First-principles data

## L12 ZrRh3 (space group Pm-3m), r2SCAN structure
LAK results
ρ₀ × λ, isotropic constant electron mean free path: 7.42 ×10⁻¹⁶ Ω m²

## gas-phase dissociative ionization e⁻ + Sn(CH2tBu)Cl3 → Sn(CH2tBu)Cl2 + Cl⁺ + 2 e⁻
B2GP-PLYP-D3(BJ)//ωB97X-D3(BJ) results
remark: not checked against measurements
reaction threshold energy from thermochemistry at 0 K: 16.58 eV

## wurtzite GaN (space group P63mc), Pt on Ga's site, net spin 1 μB at charge +2 and 2 μB at charge +1
DD-r2SCAN results
remark: such values missed their lab check
full width at half maximum of the emission band at 0 K for electron capture at charge +2: 0.36 eV

## gas-phase reaction Al(Me-amd)I2 → Al(CH3NC(CH3)NCH2)I2 + H, Me-amd: N,N'-dimethylacetamidinate
PBE0-D3(BJ) results
remark: not checked against measurements
reaction enthalpy at 298 K: 355.0 kJ/mol
entropy of reaction at 298 K and 1 bar: 104 J/(mol K)

## N on O's site in amorphous In-Ga-Zn oxide (In:Ga:Zn = 2:1:1), at an O site originally bonded to Zn at 1.99 Å, Zn at 2.02 Å, In at 2.15 Å, In at 2.17 Å, Fermi level at the conduction band minimum, against ½N2 and ½O2
r²SCAN results
remark: a learned potential made the glass; not checked against measurements, and a related check on crystals missed; one site in one model; the holes would rather be in the valence band
formation energy in charge state +1: 6.17 eV

## wurtzite AlN, Al_i, most favourable atomic arrangement for each defect charge
HSE results
remark: not checked against measurements
relaxation volume in charge state +3 with the Fermi level at the valence band maximum: 9.3 Å³
trace of the relaxation volume tensor for q = +3, EF at the CBM: 30.3 Å³
dE_f/dε_∥ ((001) biaxial strain, tension positive, charge state +3, EF = E_VBM): 78 meV/%
strain derivative of the defect formation energy for uniaxial stress along [100] (tensile strain positive), charge state +3, EF at the VBM, minimum over defect orientations: 20 meV/%
max. dE_f/dε over orientations (uniaxial stress ∥ [100], tensile ε > 0, q = +3, EF = E_VBM): 42 meV/%

## clean Si(001)-(2×1) with a subsurface Ga atom under the reaction site, reaction AsH3(g) → AsH2* + H* (dissociative adsorption) at the two atoms of one dimer (bare Si and bare Si), 2.36 nm² supercell
HSE06-D3(BJ)//r2SCAN+rVV10 results
remark: not checked against measurements; the adsorbed state is at another site
E_ads of the unreacted molecule (negative = bound): -1.20 eV

## MgO (space group Fm-3m), interstitial Zn, charge +2, no free-carrier scattering, 1e20 defects/cm³
HSE06 (partly with r2SCAN force constants) + T-matrix and Boltzmann transport results
remark: the same calculation in r2SCAN missed its lab check on dopants that give free carriers; the defect's scattering is probably a little low
lattice thermal conductivity at 300 K with defect scattering from force-constant changes only (defect mass neglected): 32.6 W/m·K

## W(110) (clean surface), Mo(C6H6)2 adsorbed on a full inhibitor layer of butanethiol (bound by BuSH → C4H9* + S* + ½ H2; 2.7 per nm²), surface cell area 1.48 nm²
rev-vdW-DF2//r2SCAN+rVV10 results
remark: not checked against measurements; a structure isn't fully relaxed
non-dissociative adsorption energy (negative if bound): -0.68 eV

## amorphous form of InGaZnO4, O atom (bonded to 1 In and 2 Ga; 3.89 Å from the defect) at interstitial H (charge -1; as a hydroxyl; nearest metals Zn at 2.3 Å, Ga at 2.3 Å, Ga at 2.5 Å, Ga at 2.6 Å and Zn at 2.9 Å)
HSE06 on r2SCAN geometries results
remark: such values missed their lab check; a learned potential made the glass; it may ionize in a larger cell; metals trap two of the electrons, and in HSE06 such forms are almost never as stable as charge +1
C_Q(¹⁷O): 4.80 MHz

## (110)-oriented silicon in which every top surface atom carries one H atom, etch step (*Si)(*SiH)2SiF + HF(g) + HF(g) → (*SiH)2SiF2 + *SiH + HF(g) (HF breaking the Si-Si back bond, with a second HF as the proton's relay), cell area 1.25 nm²
r2SCAN+rVV10 results
ΔE_ZPE, adsorbed reactant to TS: -0.10 eV
ΔZPE (separated reactants → TS): 0.04 eV
ΔZPE for co-adsorption of both molecules prior to reaction: 0.14 eV
zero-point contribution to ΔE_rxn from separated reactants to separated products: 0.02 eV

## SiO2 on Si(001) (model 2), Si atom (bonded to 4 O at 1.62 to 1.65 Å; 3.9 Å from the defect's centre; 2.3 Å into the amorphous SiO2 from the interface) at interstitial H (charge +1; 5.4 Å into the amorphous SiO2 from the interface) in a stack
HSE results
remark: one small model of the interface
ground-state intrinsic atomic orbital charge q_IAO of Si: 1.84 e

## a-In-Zn-O (cation ratio In:Zn = 2:1), H atom (neighbours Zn at 1.71 Å (which has 4 O), In at 1.87 Å (4 O); nearest O at 2.70 and 2.76 Å) at an O vacancy holding two H (charge 0; as two H on metals; the missing O was bonded to 2 In and 2 Zn; nearest metals In at 2.1 Å, Zn at 2.2 Å, Zn at 2.3 Å, In at 2.3 Å and Zn at 3.3 Å)
r²SCAN results
remark: such values missed their lab check, which had only other elements; a learned potential made the glass
²H C_Q: 0.076 MHz
EFG asymmetry parameter η: 0.09

## phosphorus solute at the Σ3[1-10](111) symmetrical tilt grain boundary in body-centered cubic molybdenum, optimal segregation site, A = 0.69 nm² per solute atom
r²SCAN results
shortest P–Mo interatomic distance involving the solute: 2.24 angstrom
Bader charge of the P solute: -1.05 e
V_Vor(P solute): 13.0 Å³

## MoN (space group Pnma, No. 62), V_Mo^0, chemical potentials bounded by the elemental phases or spontaneous vacancy formation, competing compounds not considered
r²SCAN results
remark: not checked against measurements; the perfect host can distort, which makes this less sure
energy of formation at Mo-rich chemical potentials: 1.04 eV
energy of formation at N-rich chemical potentials: 0.01 eV

## reaction of HF with the tin silicate model compound Sn(OH)3-OSi(OH)3 to break the Sn–O bond under aqueous conditions, with 3 extra explicit water molecules and 1 M etchant, route where the new group first attaches to the metal
ωB97M-V/C-PCM//B3LYP-D4 results
remark: this method missed its lab check; includes the metal's uptake of water; the metal may hold too few waters; forms with a further bridge, which can be much lower, were left out
ΔG(separated reactants → reactant complex) at 25 °C: -48.1 kJ/mol
Gibbs energy change at 25 °C on going from the separated reactants to transition state 1 (Sn-F formation accompanied by 2 H transfers): -3.8 kJ/mol
Gibbs free energy of the intermediate (bond intact, new non-water ligand on the metal) relative to the separated reactants at 25 °C: -46.7 kJ/mol
ΔG‡(TS2) with respect to the separated reactants for Sn–O bond scission at 25 °C: -27.1 kJ/mol
G(product complex) − G(separated reactants) at 25 °C: -58.6 kJ/mol

## B3 AlAs, H_i, charge state +1
r²SCAN results
remark: rough, as an atom is too loosely held to be harmonic
k_stretch(H–As) for the nearest As: 12.6 eV/Å²
k_stretch(H–Al) for the nearest Al: 1.5 eV/Å²
radial H–Al force constant kr (2nd closest neighbouring Al atom): 0.2 eV/Å²
H–Al stretching force constant for the 3rd to 4th nearest Al atoms: 0.2 eV/Å²
bond-stretching force constant between hydrogen and each of its 2nd to 3rd closest arsenic atoms: 0.5 eV/Å²
bond-stretching force constant k between H and its 4th closest As atom: 0.5 eV/Å²

## sublimation Ga2(NEt2)2(tBu)2H2(s) → Ga2(NEt2)2(tBu)2H2(g), 2 formula units per primitive cell of the P21/c molecular crystal
rev-vdW-DF2 results
remark: this method missed its lab check on differences between like compounds; this functional's sublimation energies depend on the pseudopotentials
static sublimation energy without vibrational contributions: 119.2 kJ/mol
enthalpy of sublimation at 298 K, estimated as the static sublimation energy minus 2RT: 114.3 kJ/mol
cohesive energy of the crystal relative to unrelaxed molecules: 122.1 kJ/mol
negative of the intramolecular strain energy in the crystal: -2.9 kJ/mol

## amorphous In-Ga-Zn oxide (In:Ga:Zn = 2:1:2), O atom (bonded to 1 In, 1 Ga and 1 Zn at 1.92 to 2.04 Å), defect-free, quenched sample 2
r2SCAN with semicore states results
remark: such values missed their lab check; a learned potential made the glass
C_Q(¹⁷O): 2.92 MHz

## thermal ALD of NiSi2 on Si-terminated NiSi2(111) from Ni(tmeda)Cl2, then SiCl4, then H2, doses: 10 Pa for 2 s then 100 Pa for 10 s then 100 Pa for 10 s, with 5 s purges, tmeda: tetramethylethylenediamine
a mean-field microkinetic model on rev-vdW-DF2 (worse than guessing on published processes) results
remark: this model missed its lab check; growth from the precursor alone may be false; the model has no sink for the precursor's carbon, so any that stays limits growth; some by-products' volatility is assumed; saturation is unsure, as dense layers rebuild the surface; no growth of NiSi2; that may be false, as this functional puts deposition too far uphill
net growth per cycle (GPC) of Ni at 100 °C: 0.00 atoms/nm²
net growth per cycle (GPC) of Si at 100 °C: 0.00 atoms/nm²
net growth per cycle (GPC) of Ni at 200 °C: 0.00 atoms/nm²
net growth per cycle (GPC) of Si at 200 °C: 0.00 atoms/nm²

## vacancy-compensated Sc-doped Pca2₁ Hf0.5Zr0.5O2, Sc on 6.25% of cation sites and vacancies on 1.56% of O sites, ε_biax = -3%, (001) film, one Hf15Zr15Sc2O63 SQS, monodomain, axes: 1 long, 3 along P (P = 0 in fluorite)
GGA-PBEsol results
remark: not checked against measurements
stiffness coefficient C11: 446 GPa
stiffness coefficient C22: 386 GPa
stiffness coefficient C33: 423 GPa
stiffness coefficient C23: 161 GPa
stiffness coefficient C13: 148 GPa
stiffness coefficient C12: 217 GPa

## a-Al2O3/a-In3GaZn2O8 interface with a nearby oxygen vacancy, 0.6 Å deep in a-In3GaZn2O8, measured from interface 2
HSE results
remark: one site in one model; shallow levels aren't counted; a lower structure may be missing
stable defect charge from VBM to CBM of amorphous In3GaZn2O8: 2 e

## gas-phase reaction Hf(CH3O)3Cp + cyclo[NHSiH2NHSiH2] → Hf(cyclo[NSiH2NHSiH2])(CH3O)3 + CpH, second reactant: a molecular model of a silazane ring of two Si; surface modeled: silicon nitride
ωB97X-D3(BJ) results
reacting Hf-C bond length in reactant 1: 2.51 angstrom
Hf–C Mayer bond order in the first reactant (reacting bond): 1.56
atomic charge of Hf in the first reactant from Hirshfeld population analysis: 0.73 e

## orthorhombic antipolar ZrO2 (space group No. 61, Pbca) containing cerium on 3.12% of its cation sites, cell and ions relaxed to zero stress, single Zr31CeO64 SQS cell
r²SCAN results
remark: not checked against measurements
energy referenced to the polar Pca21 structure: -8.5 meV per formula unit